Calculated properties

## Sr2NiGe in R3m, no. 160, Al-for-Ge substitution, on 1 of 7 sublattice sites
BLYP results
remark: doubtful: it includes the strain energy of another functional's geometry
substitution energy: 0.4 eV

## In2GaAl3P6 in Pm, no. 6, Sn-for-In substitution (site 2 of 2), on 1 of 4 sublattice sites
PET-OMat-S (machine-learned potential) results
substitution energy: 0.7 eV

## Ta3Nb2TiC6 in P-1, B substituting for C (next to 2 Nb, 3 Ta and 1 Ti), 1 in 12
DFT-HSE06 results
substitution energy: 0.2 eV

## Ba3In2P4 in C2/c, no. 15, Cd-for-In substitution, on 1 of 8 sublattice sites
r2SCAN+rVV10 results
substitution energy: 1.1 eV